Crystal	Space group	System	Functional	Remark	ε(+1/-1) − E<sub>VBM</sub>,bulk at the core [eV]
gallium monoarsenide (GaAs)	F-43m	Be on Ga's site at the Ga core of the 30° Shockley partial, Burgers vector 1/6⟨112⟩, line along ⟨110⟩, glide plane (111), core structure: glide set, with its core atoms paired along the line, one defect per 16.0 Å of line	HSE06 on r2SCAN geometries	not checked against measurements; includes the potential of a charged line, which depends on the cell	0.83
carborundum (SiC)	P6<sub>3</sub>mc	interstitial Na at the C core of the basal 30° Shockley partial, 4H polytype, Burgers vector 1/3⟨1-100⟩, line along ⟨11-20⟩, glide plane (0001), core structure: glide set, with its core atoms paired along the line, one defect per 12.3 Å of line	r2SCAN	not checked against measurements	1.75